Computed values

| Formula | Symmetry | measured | Theory | Remark | Result |
|---|---|---|---|---|---|
| CaPb4Se5 | I4/m | - | PET-OMat-S (machine-learned potential) | - | G<sub>VRH</sub> 24.98 GPa; VRH Young's modulus 63.51 GPa; elastic stiffness constant C<sub>11</sub> 98.96 GPa; elastic stiffness constant C<sub>12</sub> 26.09 GPa; elastic stiffness constant C<sub>13</sub> 13.70 GPa; elastic stiffness constant C<sub>33</sub> 112.0 GPa |
| K<sub>2</sub>H<sub>6</sub>SiO<sub>6</sub> | R-3 | - | MACE-MPA-0 (machine-learned potential) | - | G<sub>VRH</sub> 10.21 GPa; VRH Young's modulus 27.81 GPa; elastic stiffness constant C<sub>11</sub> 50.40 GPa; elastic stiffness constant C<sub>12</sub> 19.72 GPa; elastic stiffness constant C<sub>13</sub> 31.03 GPa; elastic stiffness constant C<sub>33</sub> 38.61 GPa |
| AlCo<sub>2</sub>Ge<sub>2</sub> | P-3m1 | - | SevenNet-l3i5 (machine-learned potential) | - | G<sub>VRH</sub> 44.21 GPa; VRH Young's modulus 118.7 GPa; elastic stiffness constant C<sub>11</sub> 173.5 GPa; elastic stiffness constant C<sub>12</sub> 83.07 GPa; elastic stiffness constant C<sub>13</sub> 84.78 GPa; elastic stiffness constant C<sub>33</sub> 309.4 GPa |
| KLi2Bi | Pmmn | - | rVV10 | - | G<sub>VRH</sub> 10.07 GPa; VRH Young's modulus 24.88 GPa; largest normal-mode wavenumber at the simulation cell's Brillouin-zone center 363.1 1/cm; Poisson's ratio from the Hill-averaged bulk and shear moduli 0.235; isotropic aggregate V<sub>P</sub> 2.791 km s⁻¹; polycrystalline transverse sound velocity 1.643 km s⁻¹ |
| In<sub>4</sub>Te<sub>2</sub>SeS | R3m | - | rVV10 | - | G<sub>VRH</sub> 13.27 GPa; VRH Young's modulus 34.30 GPa; elastic stiffness constant C<sub>11</sub> 55.00 GPa; elastic stiffness constant C<sub>12</sub> 19.32 GPa; elastic stiffness constant C<sub>13</sub> 17.19 GPa; elastic stiffness constant C<sub>33</sub> 36.04 GPa |
| TiAg<sub>2</sub>Rb<sub>2</sub>Se<sub>4</sub> | C222 | - | MACE-MPA-0 (machine-learned potential) | - | G<sub>VRH</sub> 8.91 GPa; VRH Young's modulus 23.12 GPa; Poisson's ratio from the Hill-averaged bulk and shear moduli 0.298; isotropic aggregate V<sub>P</sub> 2.616 km s⁻¹; polycrystalline transverse sound velocity 1.403 km s⁻¹; Debye temperature from elastic constants 149.2 K |
| Bi<sub>3</sub>Cs<sub>3</sub>Te<sub>2</sub>SSe<sub>3</sub> | Cm | - | PET-OMat-S (machine-learned potential) | - | G<sub>VRH</sub> 14.36 GPa; VRH Young's modulus 36.59 GPa; Poisson's ratio from the Hill-averaged bulk and shear moduli 0.274; isotropic aggregate V<sub>P</sub> 2.814 km s⁻¹; polycrystalline transverse sound velocity 1.571 km s⁻¹; Debye temperature from elastic constants 156.5 K |
| WNbMo<sub>8</sub> | P-1 | - | PET-OMat-S (machine-learned potential) | - | G<sub>VRH</sub> 108.5 GPa; VRH Young's modulus 283.8 GPa; Poisson's ratio from the Hill-averaged bulk and shear moduli 0.307; isotropic aggregate V<sub>P</sub> 6.009 km s⁻¹; polycrystalline transverse sound velocity 3.169 km s⁻¹; Debye temperature from elastic constants 418.2 K |
| CuCoRhTa | F-43m | - | PET-OMat-S (machine-learned potential) | - | G<sub>VRH</sub> 52.37 GPa; VRH Young's modulus 145.6 GPa; elastic stiffness constant C<sub>11</sub> 237.9 GPa; elastic stiffness constant C<sub>12</sub> 210.5 GPa; elastic stiffness constant C<sub>44</sub> 116.8 GPa; Poisson's ratio from the Hill-averaged bulk and shear moduli 0.390 |
| Zn<sub>3</sub>Cd<sub>2</sub>SSe<sub>4</sub> | Cm | - | MACE-MPA-0 (machine-learned potential) | - | G<sub>VRH</sub> 20.01 GPa; VRH Young's modulus 53.02 GPa; largest normal-mode wavenumber at the simulation cell's Brillouin-zone center 280.6 1/cm; Poisson's ratio from the Hill-averaged bulk and shear moduli 0.325; isotropic aggregate V<sub>P</sub> 3.912 km s⁻¹; polycrystalline transverse sound velocity 1.994 km s⁻¹ |
| In<sub>3</sub>P<sub>2</sub>As | C222 | - | PET-OMAD-S (machine-learned potential) | - | G<sub>VRH</sub> 29.39 GPa; VRH Young's modulus 75.99 GPa; Poisson's ratio from the Hill-averaged bulk and shear moduli 0.293; Vickers hardness (empirical model) 4.438 GPa; isotropic aggregate V<sub>P</sub> 4.451 km s⁻¹; polycrystalline transverse sound velocity 2.410 km s⁻¹ |
| Sn<sub>2</sub>AlNaO<sub>6</sub> | R3 | - | MACE-MPA-0 (machine-learned potential) | - | G<sub>VRH</sub> 80.82 GPa; VRH Young's modulus 204.6 GPa; elastic stiffness constant C<sub>11</sub> 262.4 GPa; elastic stiffness constant C<sub>12</sub> 105.6 GPa; elastic stiffness constant C<sub>13</sub> 81.93 GPa; elastic stiffness constant C<sub>33</sub> 247.3 GPa |
| In<sub>3</sub>Os | P4<sub>2</sub>/mnm | - | PET-OMat-S (machine-learned potential) | - | G<sub>VRH</sub> 52.97 GPa; VRH Young's modulus 133.5 GPa; elastic stiffness constant C<sub>11</sub> 159.6 GPa; elastic stiffness constant C<sub>12</sub> 62.31 GPa; elastic stiffness constant C<sub>13</sub> 68.35 GPa; elastic stiffness constant C<sub>33</sub> 123.5 GPa |
| Pd<sub>2</sub>InTlF<sub>6</sub> | Fm-3m | - | LDA | - | G<sub>VRH</sub> 20.18 GPa; VRH Young's modulus 56.87 GPa; largest normal-mode wavenumber at the simulation cell's Brillouin-zone center 513.0 1/cm; ΔE<sub>mix</sub> vs. Pm-3m TlPdF<sub>3</sub> and Pm-3m InPdF<sub>3</sub> -0.129 meV/atom; Poisson's ratio from the Hill-averaged bulk and shear moduli 0.409; isotropic aggregate V<sub>P</sub> 4.221 km s⁻¹ |
| In4P3Sb | P3m1 | - | PBEsol | - | G<sub>VRH</sub> 25.77 GPa; VRH Young's modulus 67.34 GPa; elastic stiffness constant C<sub>11</sub> 93.84 GPa; elastic stiffness constant C<sub>12</sub> 44.70 GPa; elastic stiffness constant C<sub>13</sub> 32.76 GPa; elastic stiffness constant C<sub>33</sub> 114.4 GPa |
| pyrite-type OsSe<sub>2</sub> | - | - | PET-OMAD-S (machine-learned potential) | - | G<sub>VRH</sub> 98.42 GPa; VRH Young's modulus 244.9 GPa; elastic stiffness constant C<sub>11</sub> 325.0 GPa; elastic stiffness constant C<sub>12</sub> 76.74 GPa; elastic stiffness constant C<sub>44</sub> 84.22 GPa; largest normal-mode wavenumber at the simulation cell's Brillouin-zone center 265.8 1/cm |
| Ti5MoSi2 | P-4m2 | - | PET-MAD-S 1.6 (machine-learned potential) | - | G<sub>VRH</sub> 70.86 GPa; VRH Young's modulus 181.6 GPa; elastic stiffness constant C<sub>11</sub> 219.7 GPa; elastic stiffness constant C<sub>12</sub> 99.52 GPa; elastic stiffness constant C<sub>13</sub> 82.26 GPa; elastic stiffness constant C<sub>33</sub> 280.4 GPa |
| Al<sub>2</sub>GaInB<sub>2</sub>Sb<sub>6</sub> | Cm | - | PET-OMat-S (machine-learned potential) | - | G<sub>VRH</sub> 26.70 GPa; VRH Young's modulus 68.43 GPa; largest normal-mode wavenumber at the simulation cell's Brillouin-zone center 517.2 1/cm; ΔE<sub>mix</sub> vs. P3m1 InAlBSb<sub>3</sub> and P3m1 GaAlBSb<sub>3</sub> 3.818 meV/atom; Poisson's ratio from the Hill-averaged bulk and shear moduli 0.282; Vickers hardness (empirical model) 4.031 GPa |
| AlSc<sub>4</sub>YN<sub>6</sub> | P-3m1 | - | PBEsol | - | G<sub>VRH</sub> 144.2 GPa; VRH Young's modulus 351.2 GPa; elastic stiffness constant C<sub>11</sub> 399.1 GPa; elastic stiffness constant C<sub>12</sub> 119.5 GPa; elastic stiffness constant C<sub>13</sub> 98.85 GPa; elastic stiffness constant C<sub>33</sub> 435.1 GPa |
| NiSr<sub>3</sub>O<sub>4</sub> | R-3c | - | PET-OMat-S (machine-learned potential) | - | G<sub>VRH</sub> 41.90 GPa; VRH Young's modulus 107.3 GPa; elastic stiffness constant C<sub>11</sub> 153.1 GPa; elastic stiffness constant C<sub>12</sub> 63.69 GPa; elastic stiffness constant C<sub>13</sub> 48.15 GPa; elastic stiffness constant C<sub>33</sub> 118.3 GPa |
| Cs<sub>4</sub>OI<sub>2</sub> | I4/mmm | - | PBEsol | - | G<sub>VRH</sub> 4.25 GPa; VRH Young's modulus 11.32 GPa; elastic stiffness constant C<sub>11</sub> 23.53 GPa; elastic stiffness constant C<sub>12</sub> 3.80 GPa; elastic stiffness constant C<sub>13</sub> 5.82 GPa; elastic stiffness constant C<sub>33</sub> 22.39 GPa |
| half-Heusler SnIrNb | - | - | MACE-MPA-0 (machine-learned potential) | - | G<sub>VRH</sub> 60.48 GPa; VRH Young's modulus 161.3 GPa; elastic stiffness constant C<sub>11</sub> 229.6 GPa; elastic stiffness constant C<sub>12</sub> 127.8 GPa; elastic stiffness constant C<sub>44</sub> 67.85 GPa; Poisson's ratio from the Hill-averaged bulk and shear moduli 0.334 |
| CuMnSr<sub>4</sub>O<sub>6</sub> | C2/m | - | HSE06 | - | G<sub>VRH</sub> 47.84 GPa; VRH Young's modulus 121.9 GPa; largest normal-mode wavenumber at the simulation cell's Brillouin-zone center 643.2 1/cm; maximum local spin moment 3.290 μ_B; ΔE<sub>mix</sub> vs. Immm Sr<sub>2</sub>CuO<sub>3</sub> and Immm Sr<sub>2</sub>MnO<sub>3</sub> -55.37 meV/atom; Poisson's ratio from the Hill-averaged bulk and shear moduli 0.274 |
| CuRb<sub>2</sub>Br<sub>3</sub>Cl | Amm2 | - | PBEsol | not the ground state | G<sub>VRH</sub> 6.58 GPa; VRH Young's modulus 16.31 GPa; maximum local spin moment 0.410 μ_B; Poisson's ratio from the Hill-averaged bulk and shear moduli 0.240; isotropic aggregate V<sub>P</sub> 2.364 km s⁻¹; polycrystalline transverse sound velocity 1.383 km s⁻¹ |
| LuSi2NbO8 | I-4 | - | PET-OMat-S+D3(BJ) (machine-learned potential) | - | G<sub>VRH</sub> 103.5 GPa; VRH Young's modulus 269.1 GPa; elastic stiffness constant C<sub>11</sub> 416.5 GPa; elastic stiffness constant C<sub>12</sub> 183.7 GPa; elastic stiffness constant C<sub>13</sub> 139.3 GPa; elastic stiffness constant C<sub>33</sub> 302.6 GPa |
| Li<sub>2</sub>KCsTe<sub>2</sub> | P4mm | - | PET-OMat-S (machine-learned potential) | - | G<sub>VRH</sub> 8.09 GPa; VRH Young's modulus 20.29 GPa; elastic stiffness constant C<sub>11</sub> 32.14 GPa; elastic stiffness constant C<sub>12</sub> 7.00 GPa; elastic stiffness constant C<sub>13</sub> 9.94 GPa; elastic stiffness constant C<sub>33</sub> 14.08 GPa |
| pyrite-type SiO2 | Pa-3 | SiO2 (amorphous): Young's modulus 70 GPa (293 K), Poisson's ratio 0.17; SiO2 (amorphous, fused quartz): shear modulus 31 GPa (293 K) | PET-OMAD-S (machine-learned potential) | - | G<sub>VRH</sub> 221.7 GPa; VRH Young's modulus 543.5 GPa; elastic stiffness constant C<sub>11</sub> 646.2 GPa; elastic stiffness constant C<sub>12</sub> 172.6 GPa; elastic stiffness constant C<sub>44</sub> 212.1 GPa; Poisson's ratio from the Hill-averaged bulk and shear moduli 0.226 |
| La2Ga3C | Imm2 | - | PET-OMAD-S (machine-learned potential) | - | G<sub>VRH</sub> 36.20 GPa; VRH Young's modulus 93.48 GPa; Poisson's ratio from the Hill-averaged bulk and shear moduli 0.291; isotropic aggregate V<sub>P</sub> 4.231 km s⁻¹; polycrystalline transverse sound velocity 2.296 km s⁻¹; Debye temperature from elastic constants 280.4 K |
| Mn3Si | P63/mmc | - | SevenNet-0 (machine-learned potential) | not the ground state | G<sub>VRH</sub> 32.70 GPa; VRH Young's modulus 91.15 GPa; elastic stiffness constant C<sub>11</sub> 169.4 GPa; elastic stiffness constant C<sub>12</sub> 129.6 GPa; elastic stiffness constant C<sub>13</sub> 104.9 GPa; elastic stiffness constant C<sub>33</sub> 291.2 GPa |
| Sc<sub>4</sub>N<sub>3</sub> | I4/mmm | - | SevenNet-0 (machine-learned potential) | - | G<sub>VRH</sub> 81.99 GPa; VRH Young's modulus 210.6 GPa; elastic stiffness constant C<sub>11</sub> 288.6 GPa; elastic stiffness constant C<sub>12</sub> 109.4 GPa; elastic stiffness constant C<sub>13</sub> 97.48 GPa; elastic stiffness constant C<sub>33</sub> 278.2 GPa |
| MgNaSb | F-43m | - | PET-OMat-S (machine-learned potential) | - | G<sub>VRH</sub> 17.78 GPa; VRH Young's modulus 44.81 GPa; elastic stiffness constant C<sub>11</sub> 56.54 GPa; elastic stiffness constant C<sub>12</sub> 18.42 GPa; elastic stiffness constant C<sub>44</sub> 16.97 GPa; Poisson's ratio from the Hill-averaged bulk and shear moduli 0.260 |
| MnInAl | P42/mmc | - | SevenNet-l3i5 (machine-learned potential) | not the ground state | G<sub>VRH</sub> 36.19 GPa; VRH Young's modulus 94.73 GPa; elastic stiffness constant C<sub>11</sub> 144.7 GPa; elastic stiffness constant C<sub>12</sub> 41.52 GPa; elastic stiffness constant C<sub>13</sub> 55.25 GPa; elastic stiffness constant C<sub>33</sub> 151.9 GPa |